Computed values

We ran r2SCAN meta-GGA on CoRh₄ZnGa₂ in P4/mmm and found that its interband ε2 (0.5 eV) is 22, its interband ε2 (0.75 eV) is 28, its interband ε2 (1 eV) is 31, its interband ε2 (1.25 eV) is 28, its interband ε2 (1.5 eV) is 27 and its interband ε2 (2 eV) is 25.

When MgAlO(PO₄) in P2₁/c is calculated with r2SCAN meta-GGA, the field gradient Vzz (Mg) is 0.67 ×10²¹ V/m², the field gradient's asymmetry (Mg) is 0.17, the quadrupole coupling size (Mg) is 3.21 MHz, the highest NQR line (Mg) is 0.958 MHz, the field gradient Vzz (Al) is 1.60 ×10²¹ V/m² and the field gradient's asymmetry (Al) is 0.28.

We ran r2SCAN meta-GGA on PtAu₂Sn₃ in R3̄c and found that its permittivity at 633 nm (ε1) is -17 and its permittivity at 633 nm (ε2) is 27.

We ran r2SCAN meta-GGA on Sc₂Pd₅Au₅ in C2/m and found that its interband ε2 (3 eV) is 16 and its interband ε2 (5 eV) is 6.0.

We ran r2SCAN+rVV10 on Rb₂Pd₃Se₄ in Fmmm and found that its volume is 26.3 Å³/atom.

When Sn₄AsSe₇ in Cm is calculated with r2SCAN+rVV10, the electrons per atom (filled shells, Se 4p) is 4.4 and the band centre from the Fermi level (filled shells, Se 4p) is -3.16 eV.

We ran r2SCAN meta-GGA on KAsOF₄ in P2₁/c and found that its electron density of states mass is 0.84 m_e, its effective density of conduction states at 300 K is 1.9e+19 per cm³, its distance to the next conduction band is 0.37 eV, its hole mass is 15 m_e, its hole density of states mass is 13 m_e and its effective density of valence states at 300 K is 1.2e+21 per cm³.

We ran r2SCAN+rVV10 on antifluorite K₂PtCl₆ in Fm3̄m and found that its shear modulus is 11.5 GPa, its Young's modulus is 29.3 GPa, its Poisson ratio is 0.27, its density is 3.58 g/cm³, its hydrostatic bulk modulus is 21.7 GPa and its universal anisotropy index is 0.34. Measurements on it find a density of 3.5 g/cm³ (cubic, 298 K).